- hexagonal gallium(III) nitride in P6_3mc, No. 186, brittle cleavage on a (10-10) plane containing an interstitial lithium layer, wurtzite, 1.51 Li atoms/nm² (1 per 4 primitive surface cells), charge-neutral supercell, cleaved across an interlayer spacing of 1.84 Å, both faces terminated by Ga and N: r2SCAN+rVV10 on r2SCAN geometries (remark: not checked against measurements) change in the rigid work of separation per Li atom (from the pure crystal's) -2.48 eV, peak traction (in rigid separation, estimated at r2SCAN's peak opening) 34.7 GPa, relative change in the peak traction (from the pure crystal's, estimated at r2SCAN's peak opening) -9.9 %